With r²SCAN, we obtain for Ca2CoH5 (space group I4mm) a nearest neighbours (Co–H) of 1.55 Å and a nearest neighbours (Ca–H) of 2.46 Å.
Calculations on Ti3CoAl2C (space group Fd-3m) with r²SCAN yield a nearest neighbours (Ti–C) of 2.16 Å and a nearest neighbours (Co–Al) of 2.46 Å.
Calculations on CsIrS2 (space group R-3m) with r²SCAN yield a nearest neighbours (Ir–S) of 2.43 Å and a nearest neighbours (Cs–S) of 3.37 Å.
Calculations on KSrTbWO6 (space group F-43m) with r²SCAN yield a nearest neighbours (W–O) of 1.92 Å, a nearest neighbours (Tb–O) of 2.23 Å, a nearest neighbours (K–O) of 2.94 Å and a nearest neighbours (Sr–O) of 2.94 Å.
Calculations on SrIrGa2 (space group Cmcm) with r²SCAN yield a nearest neighbours (Ir–Ga) of 2.56 Å and a nearest neighbours (Sr–Ir) of 3.07 Å.
With r2SCAN+rVV10, we obtain for K3Ce2AcS6 (space group C2/m) a nearest neighbours (Ce–S) of 2.88 Å, a nearest neighbours (Ac–S) of 2.98 Å and a nearest neighbours (K–S) of 3.18 Å.
With r²SCAN, we obtain for Sr2CaAlGe2 (space group Ibam) a nearest neighbours (Al–Ge) of 2.64 Å, a nearest neighbours (Ca–Ge) of 3.03 Å and a nearest neighbours (Sr–Ge) of 3.16 Å.
With r2SCAN+rVV10, we obtain for Ag5Te2Se2 (space group C2/m) a nearest neighbours (Ag–Se) of 2.61 Å and a nearest neighbours (Te–Te) of 2.75 Å.
Calculations on La3AuO6 (space group P2/m) with r²SCAN yield a nearest neighbours (Au–O) of 2.01 Å and a nearest neighbours (La–O) of 2.33 Å.
With r2SCAN+rVV10, we obtain for Ba3PuTe4 (space group Cmmm) a nearest neighbours (Pu–Te) of 3.30 Å and a nearest neighbours (Ba–Te) of 3.43 Å.
Calculations on TiNi15Si4 (space group P4/mmm) with r²SCAN yield a nearest neighbours (Ni–Ni) of 2.44 Å, a nearest neighbours (Ni–Si) of 2.44 Å and a nearest neighbours (Ti–Ni) of 2.47 Å.
With r2SCAN+U, we obtain for Ba3Cu2HgO6 (space group P4/mmm) a nearest neighbours (Cu–O) of 1.97 Å, a nearest neighbours (Hg–O) of 1.97 Å and a nearest neighbours (Ba–O) of 2.70 Å.
Calculations on Ca2MgAl3 (space group R-3m) with r²SCAN yield a nearest neighbours (Mg–Al) of 2.88 Å and a nearest neighbours (Ca–Al) of 3.37 Å.
With r2SCAN+rVV10, we obtain for Rb2MgPa2Se6 (space group C2/m) a nearest neighbours (Mg–Se) of 2.80 Å, a nearest neighbours (Pa–Se) of 2.87 Å and a nearest neighbours (Rb–Se) of 3.43 Å.
With r2SCAN+rVV10, we obtain for ordered Rb0.5Li0.5LaSe2 (space group Cmcm) a nearest neighbours (Li–Se) of 2.52 Å, a nearest neighbours (La–Se) of 2.97 Å and a nearest neighbours (Rb–Se) of 3.45 Å.
Calculations on Pb3Ga2Cl8 (space group C2/m) with r2SCAN+rVV10 yield a nearest neighbours (Ga–Cl) of 2.74 Å and a nearest neighbours (Pb–Cl) of 2.86 Å.
With r2SCAN+rVV10, we obtain for Tl4Ce3S8 (space group R-3m) a nearest neighbours (Ce–S) of 2.73 Å and a nearest neighbours (Tl–S) of 3.03 Å.
Calculations on Y2Ni4RuGa3 (space group P-4m2) with r²SCAN yield a nearest neighbours (Ni–Ga) of 2.37 Å, a nearest neighbours (Ni–Ru) of 2.42 Å and a nearest neighbours (Y–Ni) of 2.99 Å.
Calculations on LiCu2Si (space group Fm-3m) with r²SCAN yield a nearest neighbours (Cu–Si) of 2.47 Å and a nearest neighbours (Li–Cu) of 2.47 Å.
With r²SCAN, we obtain for Hf4FeZn3 (space group P4/mmm) a nearest neighbours (Hf–Fe) of 2.75 Å and a nearest neighbours (Hf–Zn) of 2.84 Å.
Calculations on VRh2Ir (space group Ama2) with r²SCAN yield a nearest neighbours (V–Ir) of 2.65 Å and a nearest neighbours (V–Rh) of 2.65 Å.
With r²SCAN, we obtain for KHg(OCN)3 (space group Pnma) a nearest neighbours (C–O) of 1.18 Å, a nearest neighbours (C–N) of 1.20 Å, a nearest neighbours (Hg–N) of 2.12 Å and a nearest neighbours (K–O) of 2.78 Å.
Calculations on CaAg2NpCl8 (space group P2/m) with r2SCAN+rVV10 yield a nearest neighbours (Np–Cl) of 2.60 Å, a nearest neighbours (Ag–Cl) of 2.62 Å and a nearest neighbours (Ca–Cl) of 2.63 Å.
Calculations on SrEuSi (space group Pnma) with r²SCAN yield a nearest neighbours (Eu–Si) of 3.11 Å and a nearest neighbours (Sr–Si) of 3.28 Å.